{"formula": "tetragonal strontium titanate", "sg": "I4/mcm, no. 140", "case": "defect pair of H at an interstitial site and Al replacing Ti, charge 0, atom: Al with 6 O at 1.86 to 1.95 Å, part of the defect", "xc": "PBEsol ΔSCF on r2SCAN geometries", "remark": "such values missed their lab check, which had only other elements", "Al 2p core-level binding energy shift relative to substitutional Al on the Ti site in charge state -1 [eV]": 0.06}
{"formula": "β-Si3N4(0001) with respective NH2 and NH surface densities of 6.0 and 6.0 nm⁻²", "case": "reaction N-SiH(NH2)2* + NH3 → N-Si(NH2)3* + H2 (co-reactant's ligand exchange; following N-H* + SiH2Cl2 → N-SiH2Cl* + HCl and then N-SiH2Cl* + NH3 → N-SiH2(NH2)* + HCl and then N-SiH2(NH2)* + NH3 → N-SiH(NH2)2* + H2; the grafted Si is bonded to one NH of the surface), 1.50 nm² supercell", "xc": "HSE06-D3(BJ)//r2SCAN+rVV10 with a CCSD(T) cluster correction", "remark": "not checked against measurements", "adsorption energy prior to reaction (negative values indicate binding) [eV]": -0.36, "E_rxn (non-interacting reactants to non-interacting products) [eV]": -0.48, "reaction energy ΔE from non-interacting reactants to adsorbed products, desorption not included [eV]": -0.56, "ΔE for desorption of the volatile product [eV]": 0.08}
{"formula": "initially clean GaN(10-10) after adsorption of 6.1 H atoms per nm²", "case": "0.99 nm² surface cell", "xc": "r2SCAN+rVV10", "average Bader charge, before surface modification, on surface N atoms that receive 1 added H [e]": -1.59, "mean Bader charge of surface N bonded to 1 added H, after modification [e]": -1.49, "avg. N-Ga back bond length, surface before modification, intact bonds, surface N with 1 added H [Å]": 1.858, "mean N–Ga back-bond length after modification, intact back bonds of surface N bonded to 1 added H [Å]": 1.950}
{"formula": "single Ti adatom on free-standing pristine monolayer 1H-WSe2 under 4% biaxial tensile strain", "xc": "r2SCAN+rVV10", "remark": "not checked against measurements; may not be converged; a trap on the path costs more to leave; assumes that the spin changes freely", "penetration barrier through the sheet from the landing site [eV]": 0.28}
{"formula": "amorphous In-Zn oxide (In:Zn = 5:1)", "case": "Zn atom (bonded to 5 O; to 4 O without the defect; 2.72 Å from the defect) at an O vacancy holding two H (charge 0; as two H on metals; the missing O was bonded to 2 In and 1 Zn; nearest metals Zn at 2.0 Å, In at 2.2 Å, In at 2.5 Å, Zn at 2.7 Å and In at 3.5 Å)", "xc": "HSE06 on r2SCAN geometries", "remark": "such values missed their lab check; a learned potential made the glass; includes a lasting rearrangement of the glass", "C_Q(⁶⁷Zn) [MHz]": -18.0}
{"formula": "theta-alumina", "case": "N replacing O, 3-fold Al-coordinated O site, mean distance 1.83 Å, total magnetic moment 1 μB for q = +2 and 0 μB for q = +1, metastable configuration for q = +1", "xc": "HISS + one-dimensional multiphonon theory with HSE06 coupling", "remark": "the repulsion is overstated; such values missed their lab check badly, and real capture can be far faster", "direct MPE hole capture cross section at room temperature (initial charge +1) [cm²]": 1.2e-22}
{"formula": "vacant O site in amorphous In–Si–Zn oxide (In:Si:Zn = 3:1:2)", "xc": "HISS", "remark": "a learned potential made the glass; not checked against measurements; in r2SCAN it would probably ionise first at most sites; a larger cell would probably lower r2SCAN's barrier at most sites", "site-to-site spread (SD) of the lowest single-jump vacancy barrier, q = 0 [eV]": 0.85}
{"formula": "β-ZrF4(100) surface", "case": "ligand transfer F* + SiBr4 → Br* + SiFBr3, which hands Br to a top Zr atom (originally bonded to 6 F), 1.54 nm² surface cell", "xc": "RPBE//r2SCAN+rVV10", "remark": "not checked against measurements; the product has a lower form", "energy of the separated products relative to the separated reactants [eV]": 0.36, "desorption energy of the gaseous reaction product [eV]": -0.35}
{"formula": "initially bare amorphous HfO2, with O replaced by 2 F at 10.0 per nm²", "case": "recoil ejection of HfF from the surface, outward-normal kick to the whole HfF group incl. shared ligands, 3 Hf-O, 2 Hf-F and 1 F-Hf bonds to the surface, Hf 3.39 Å below the highest atom, 1.19 nm² cell, 0 K", "xc": "r2SCAN molecular dynamics", "remark": "not checked against measurements; it probably comes clear as an ion, and the cost of making it neutral is counted; may be off, as the trajectory didn't conserve energy well; it probably has to squeeze past another atom; a learned potential made the glass; the threshold for a recoil of one of its atoms alone could be quite different", "recoil threshold Eth, Hf removed as HfF3O [eV]": 18.1}
{"formula": "elementary step SiHN(CH3)2* → N(CH3)2* + SiH* over Mo/Si-terminated MoSi2(110) (tetragonal phase)", "xc": "r2SCAN+rVV10//rev-vdW-DF2", "remark": "the same calculation in rev-vdW-DF2 missed its lab check", "activation energy (Ea) relative to the adsorbed reactant state [eV]": 0.74}
{"formula": "TaN", "sg": "P-62m", "case": "Bi on Ta's site, the lowest of the inequivalent sites", "xc": "RPBE on r2SCAN geometries", "remark": "not checked against measurements; may not be converged with the cell's size", "defect formation energy of dissolved Bi, chemical potentials fixed by bulk Bi and bulk Ta [eV]": 5.08}
{"formula": "AlHCl* on Al/Ru-terminated RuAl(110)", "xc": "RPBE//rev-vdW-DF2", "remark": "the same calculation in rev-vdW-DF2 missed its lab check", "formation energy relative to Al(s) and HCl(g) [eV]": -2.91}
{"formula": "w-aluminum nitride", "case": "defect pair of Y replacing Al and Ti replacing Al, charge 0, spin 1/2, about Cs symmetry, nucleus: Y with 5 N at 2.16 to 2.90 Å, part of the defect, 3.14 Å from the atom with the most spin", "xc": "PBEsol on HSE06 geometries", "remark": "hardly checked against measurements for such a metal; the isotropic part lacks core polarization", "⁸⁹Y isotropic hyperfine coupling constant [MHz]": 0.87, "Y-89 axial HFCC b (A∥ = a_iso + 2b) [MHz]": -1.19}
{"formula": "amorphous indium zinc oxide with an atomic In:Zn ratio of 2:1", "case": "O atom (neighbours Zn at 1.86 Å (which has 4 O), Zn at 1.90 Å (4 O), In at 2.09 Å (6 O); 2.34 Å from the defect) at interstitial H (charge -1; as H on metal; nearest metals In at 1.9 Å, In at 2.0 Å, Zn at 2.5 Å, Zn at 2.8 Å and In at 3.0 Å)", "xc": "LAK on r2SCAN geometries", "remark": "such values missed their lab check; a learned potential made the glass; usually not the lowest form at this charge", "¹⁷O QCC (C_Q) [MHz]": 5.09, "quadrupolar asymmetry parameter ηQ": 0.48}
{"formula": "bond-breaking step CH3CH2I* → C2H5* + iodine adatom on molybdenum (110) with a preadsorbed CH2CHCH2 density of 2.7 nm⁻²", "case": "surface cell area 1.12 nm²", "xc": "harmonic transition-state theory on RPBE//rev-vdW-DF2", "remark": "any barrier to entering the layer is left out", "log10 of the reactive sticking probability at 300 °C, assuming no blocking by the layer": -5.2}
{"formula": "rutile germanium dioxide", "sg": "P4_2/mnm, no. 136", "case": "defect pair of Ga replacing Ge and Al replacing Ge, charge 0, spin 1, about Cs symmetry, nucleus: Ga with 6 O at 1.87 to 2.06 Å, part of the defect, 2.06 Å from the atom with the most spin", "xc": "r2SCAN on HSE06 geometries", "⁶⁹Ga quadrupolar coupling constant CQ [MHz]": 16.4, "net unpaired spin inside the atomic Voronoi polyhedron [electrons]": -0.011}